We ran r²SCAN on Ta₄Nb₂W₃ [P-3m1] and found that its minimum anti-site pair energy is -0.02 eV.
When LaAuS₂ [Pnnm] is calculated with r²SCAN, the minimum anti-site pair energy is 1.62 eV.
We ran r²SCAN on Y5Ni2Bi [I4/mcm] and found that its minimum anti-site pair energy is 1.18 eV.
When KHg2-type SrAl₂ is calculated with r²SCAN, the minimum anti-site pair energy is 3.39 eV.
We ran r²SCAN on MnNi14Al [P4/mmm] and found that its minimum anti-site pair energy is -0.12 eV.
When Sc₂Ni₃ [Cmce] is calculated with r²SCAN (remark: another defect is cheaper), the minimum anti-site pair energy is 1.91 eV.
When Au₃HfTe₄ [P-43m] is calculated with r²SCAN, the minimum anti-site pair energy is 1.52 eV.
We ran r²SCAN on BaGa₂SiS₆ [P1] and found that its minimum anti-site pair energy is 0.29 eV.